fcc iron by SCAN (remark: not the ground state) -> total density of states (TDOS) at EF 0.808 states/eV per atom, mean magnitude of the group velocity on the Fermi surface 4.060 10⁵ m/s, near-EF spin polarization -67.52 %, maximum atom-resolved spin moment 2.678 μ_B; vs measured: ordered moment 0.7 μB (γ, for Fe, neutron diffraction)
Ta2Nb3TiC6 [Pm, monoclinic] by DFT (r2SCAN) -> D(E) averaged from about 0.4 eV below to about 0.4 eV above EF 0.325 states/eV per atom
TiHfNbC3 [P3m1, trigonal] by PET-MAD-S 1.6 (machine-learned potential) -> formation enthalpy -1.0 eV atom⁻¹
NiCu4(001) surface [C2/m, monoclinic], 16.3 Å slab by DFT (PBE) -> workfunction 4.4 eV
zinc sulfide(001) surface [P42/mnm, tetragonal], 15.2 Å slab by DFT (PBE) (remark: doubtful: it includes the strain energy of another functional's geometry) -> E_surf 0.5 J/m2
CsCl-type iron monoaluminide(110) surface, 10.2 Å slab by PBE+rVV10L (remark: doubtful: it includes the strain energy of another functional's geometry) -> E_surf 2.2 J/m2
Pb3SSeTe [P3m1] by PET-MAD-S 1.6 (machine-learned potential) -> minimum optical phonon frequency ω_min at the Γ point (imaginary modes negative) 35.07 cm⁻¹
Si3CGe2 [P3m1, trigonal], neutral V_Si center (next to 1 C), 24-atom simulation cell by DFT (r2SCAN) -> D(E) averaged from about 0.4 eV below to about 0.4 eV above EF 0.214 states/eV per atom
WMoN2 [P3m1, trigonal] by DFT (PBE) -> Debye temperature (elastic) 386.9 K
Al4N3F3 [C2, monoclinic] by DFT (PBEsol) -> separation of the closest pair of atoms 1.844 Å
magnesium germanium nitride [P3m1, trigonal] by PET-MAD-S 1.6 (machine-learned potential) -> C44 66.20 GPa, VRH Poisson's ratio 0.246, vL (polycrystal) 7.566 km/s, aggregate shear-wave velocity VS 4.393 km/s, Debye temperature (elastic) 634.6 K
hafnium germanate [Cmmm, orthorhombic], Ag_Ge center, site fraction 1/4 by DFT (PBE) -> maximum atom-resolved spin moment 0.304 μ_B